First-principles data

crystal; system; method; remark; BE(C 1s) relative to E_vac of the surface prior to adsorption (single-line experimental calibration) [eV]
α-cristobalite SiO2(101) surface with 4.9 single silanol groups per nm²; "C atom (in C9H17HfN2O3; bonded to 3 H and N; one of 3 alike) of the adsorbed product of the step O-Hf(C5H5)(NMe2)2* + O3 → O-Hf(C5H5)(NMe2)(NMeCH2-OOOH)* (earlier: HfCp(NMe2)3 binds at O-H and loses NMe2 as HNMe2), coverage 0.61 per nm²"; HSE06 ΔSCF on r2SCAN+rVV10 geometries; "its lab check passed, but had no case like this; the product may have lower forms"; 291.30